Crystal, System, Theory, Remark, Barrier height measured from the adsorbed state [eV], E_TS − E(separated reactants) [eV]
amorphous Si3N4 with 4.3 NH2 and 4.3 NH per nm², "reaction N-H* + Ir(acac)3 → N-Ir(acac)2* + Hacac (Ir(acac)3 = tris(acetylacetonato)iridium), 2.33 nm² cell", HSE06-D3(BJ)//r²SCAN+rVV10, r2SCAN+rVV10 missed its lab check on barriers; its edge-sharing tetrahedra may be unusually reactive; one patch of a glass that a learned potential made; the slab has a lower form, 1.84, 0.60
"Si(100)-(2×1), with one OH and one H on each dimer, and every OH on the same side of the row", "reaction Si-H* + Hf(NEtMe)4 → Si-Hf(NEtMe)3* + HNEtMe (Hf(NEtMe)4 = tetrakis(ethylmethylamido)hafnium), 1.18 nm² cell", rev-vdW-DF2//r²SCAN+rVV10, r2SCAN+rVV10 missed its lab check on barriers; crowded by its periodic images, 0.98, -0.16